DFT results

An O atom (bonded to 3 Ga; 2.91 Å from the defect) at an O vacancy holding two H (charge 0; as two H on metals; the missing O was bonded to 3 Ga; nearest metals Ga at 2.0 Å, Ga at 2.0 Å, Ga at 2.5 Å, Ga at 3.2 Å and Ga at 3.6 Å) in amorphous indium-gallium oxide (1:5 In:Ga) was studied in HSE06 on r2SCAN geometries (remark: such values missed their lab check; a learned potential made the glass), where its quadrupole coupling C_Q of ¹⁷O equals 4.89 MHz. Within r2SCAN on HSE06 geometries, C on N's site next to C on N's site in β-Si3N4 (P63/m) (charge -1, spin 1/2, on the N site with 3 Si at a mean 1.73 Å and the N site with 3 Si at a mean 1.73 Å, about C3h symmetry, nucleus: Si with 4 N at 1.70 to 1.74 Å, 4.3 Å from the atom with the most spin, mean of 3 alike) (remark: this charge is never the stable one) is found to have a net spin on the atom (in its Voronoi cell) of -0.001 electrons. Within CCSD(T)//ωB97X-D3(BJ), the gas-phase dissociation SiH(OEt) → Si(OEt) + H (remark: not checked against measurements) is found to have a bond dissociation energy at 0 K of 3.18 eV. rutile TiO2 with 2 Al_Ti and 1 V_O per 8-f.u. cell ((110) film with 50% of its lattice mismatch to IrO2 taken up as strain, most stable arrangement identified, monoclinic Cm, axes as in ideal rutile, taking a ≤ b) was studied in PBEsol (remark: not checked against measurements; undoped rutile TiO2 comes out much too soft; includes local shifts around the defects), where its mean polar displacement of Ti along a equals 0.039 Å, its mean polar displacement of Ti along b equals 0.039 Å and its mean polar displacement of Ti along c equals 0.090 Å. Within r2SCAN+rVV10, the reaction C2H5S* → C2H4 + SH* at a full inhibitor layer of diethyl sulfide (bound by Et2S → C2H5S* + C2H5*; 2.7 per nm²) on W (110), bare (simulation cell cross-section 1.48 nm²) (remark: this method missed its lab check on layers' densities and losses) is found to have a reaction energy (to the separated products) of 1.66 eV. the TS for gas-phase activation of HCl by RhCl3 via oxidative addition to form RhHCl4 (on the triplet surface) was studied in ωB97X-D3(BJ), where its magnitude of the imaginary frequency equals 807 cm-1, its total Hirshfeld charge on the first reactant's atoms equals 0.07 e and its net spin population on the first reactant's atoms equals 2.00. Fe(CO)5 adsorbed on the hydroxylated α-Al2O3 (0001) surface (15.3 bridging OH nm⁻²) (0.73 intact molecules per nm²) was studied in r2SCAN+rVV10, where its deformation energy of the surface equals 0.03 eV, its deformation energy of the adsorbate equals 0.10 eV, its interaction energy of the deformed adsorbate and surface equals -0.75 eV and its nonlocal dispersion term of the adsorption energy equals -0.41 eV. Within transition-state theory with Eckart tunneling on r2SCAN-D4//ωB97X-D3(BJ), the gas-phase ligand exchange SiHCl3 + Al(N(CH3)2)3 → SiHCl2N(CH3)2 + Al(N(CH3)2)2Cl (remark: not checked against measurements; overstated, as the saddle lies below the reactants) is found to have a log10 of the rate constant in cm³ molecule⁻¹ s⁻¹ (100 °C, high-pressure limit) of -14.2, a log10 of the rate constant in cm³ molecule⁻¹ s⁻¹ (200 °C, high-pressure limit) of -14.5, a log10 of the rate constant in cm³ molecule⁻¹ s⁻¹ (300 °C, high-pressure limit) of -14.7 and a log10 of the rate constant in cm³ molecule⁻¹ s⁻¹ (400 °C, high-pressure limit) of -14.8.